Calculated properties

[DFT-HSE06] O occupying one N site in a stack of orthorhombic-phase Hf0.5Zr0.5O2 between (111)-oriented TiN electrodes, 3.5 Å deep in the electrode from interface 1, site with 6 Ti nearest neighbours, areal density 6.3×10¹³ cm⁻² (remark: one site in one model; run without spin): Bader charge on O = -1.49 e